rev-vdW-DF2 predicts that the SiCl3I adsorbate on the silicon-terminated (111) face of C54-structured TiSi2 already covered by 8.8 additional silicon atoms per square nanometer (1.36 nm² cell) (remark: this method missed its lab check on clean surfaces) has an adsorption energy E_ads (negative = bound) of -0.49 eV and a coverage-induced change in adsorption energy from the clean surface (positive if weaker) of -0.03 eV.